cubic GaAs(110)/cubic BaSnO₃(110) heterointerface | r2SCAN+rVV10 with HSE06 band edges | valence band offset of GaAs with respect to BaSnO₃ 3.19 eV | conduction band offset of GaAs with respect to BaSnO₃ 1.91 eV
tetragonal MoSi₂(110)/tetragonal InGaP₂(100) [zincblende (110)] | r2SCAN+rVV10 | closest atomic contact across the interface 2.27 Å | interfacial dipole energy -0.692 eV
tetragonal Hf₂Si(001)/cubic LaSb(100) | r2SCAN+rVV10 | ideal work of separation (W_sep) 2.21 J/m^2 | closest atomic contact across the interface 3.25 Å | contact potential difference Φ(Hf₂Si) − Φ(LaSb) 0.434 eV
trigonal SnS₂(0001)/hexagonal BaAgSb(0001) heterointerface | r2SCAN+rVV10 with HSE06 band edges | valence band offset of SnS₂ with respect to BaAgSb -2.47 eV | conduction band offset of SnS₂ with respect to BaAgSb -0.539 eV
anosovite-type Ta₃N₅(023) covered by face-centered cubic Pt(100) | r2SCAN+rVV10 with HSE06 band edges (remark: this method failed a lab check: a barrier's change between two metals on one substrate) | electron Schottky barrier 0.746 eV | hole Schottky barrier 1.49 eV
P-3m1 Ta2C(10-10) on R-3c Ga2O3(10-11) | r2SCAN+rVV10 | closest atomic contact across the interface 1.96 Å | interfacial dipole energy -0.465 eV
I4/mcm Ba3SiO5(112) on F-43m BeSe(110) | r2SCAN+rVV10 with HSE06 band edges | valence band offset of Ba₃SiO₅ with respect to BeSe 2.44 eV | conduction band offset of Ba₃SiO₅ with respect to BeSe 4.05 eV
P63/mmc Hf(0001) on P21/c SrBiO3(10-1) | r2SCAN+rVV10 (remark: this method failed a lab check: work of separation) | ideal work of separation (W_sep) 5.02 J/m^2
monolayer WSSe stacked on monolayer PtTeSe | r2SCAN+rVV10 with HSE06 band edges | conduction band offset of WSSe with respect to PtTeSe 1.13 eV
cubic TiN(100)/cubic VFeSb(110), coincidence cell 2 | r2SCAN+rVV10 | closest atomic contact across the interface 2.10 Å | interfacial dipole energy -1.34 eV
hexagonal Hf(0001)/trigonal SrZn₂As₂(0001) | r2SCAN+rVV10 (remark: this method failed a lab check: work of separation) | ideal work of separation (W_sep) 2.40 J/m^2
trigonal Mn₂Fe₃Al₄ (P3̄m1) | r²SCAN | maximum local moment m_max 3.29 μ_B | volume magnetization μ_0M 1.33 T | modulus of the electron spin polarization P(E_F) 31 % | magnetic energy difference ΔE = E_other − E_FM (lowest-energy other order) 73 meV per magnetic atom
NiSi deposited on Ga₂AsP(001) | r2SCAN with HSE06 band edges (remark: this method failed a lab check: a barrier's change between two contacts on one III–V crystal; this method failed a lab check: a barrier's change between two nitrides or other such compounds on Si or Ge) | electron Schottky barrier 1.02 eV | hole Schottky barrier 0.786 eV
TiNb2C2 (R-3m), (0001) surface | PET-MAD, on structures that it relaxed and DFT didn't (remark: on (0001), nearest to Nb) | dissociation barrier of adsorbed H₂O (MLIP, on MLIP-relaxed structures) 0.27 eV | transition-state energy for H₂O dissociation (MLIP energies and geometries) -0.46 eV
D8m V₅Si₃(110)/orthorhombic Ag₂BaSnS₄(001) | r2SCAN+rVV10 (remark: this method failed a lab check: work of separation) | ideal work of separation (W_sep) 2.47 J/m^2
cubic Ba₂YPaO₆ (Fm3̄m) | r²SCAN | formation energy -3.61 eV per atom
cubic YPd₃(111)/cubic Mg₂Ge(111) | r2SCAN+rVV10 | closest atomic contact across the interface 2.43 Å | interfacial dipole energy 1.28 eV
Th3Ge2 (P4/mbm), partner: MgO(001), face: (1 0 0) | r²SCAN | work of adhesion to the (001) face of MgO calculated with the r²SCAN meta-GGA 0.54 J/m^2
monolayer HfSe₃ stacked on monolayer InSe | r2SCAN+rVV10 with HSE06 band edges (remark: this method failed a lab check: barrier for holes) | valence band offset of InSe with respect to HfSe₃ -0.783 eV
NaCl-type LiH(100)/hexagonal WSe₂(0001) | r2SCAN+rVV10 | ideal work of separation (W_sep) 0.316 J/m^2 | closest atomic contact across the interface 2.94 Å | interfacial dipole energy -0.156 eV
monolayer WTeSe stacked on monolayer SnSe₂ | r2SCAN+rVV10 | interface binding energy 15.3 meV Å⁻² | vertical distance between the layers 3.46 Å | interface dipole potential step -0.104 eV
(Al,La)O_x-inserted amorphous SiO₂/HfO₂ (inserted cations: 50% Al, 50% La) | r²SCAN (remark: a learned potential made the glass) | threshold-voltage change (ΔV_TH) -0.405 V | thickness increase 2.48 Å | (E − E_crystalline oxide) per cation -0.115 eV
W(110) deposited on corundum-type Al₂O₃(112̄0) | r2SCAN+rVV10 | interface distance d_int 1.63 Å
cubic SrTiO₃(100)/orthorhombic Sr₃Sn₂O₇(100) heterointerface | r2SCAN+rVV10 with HSE06 band edges | valence band offset of SrTiO₃ with respect to Sr₃Sn₂O₇ 0.387 eV | conduction band offset of SrTiO₃ with respect to Sr₃Sn₂O₇ -0.408 eV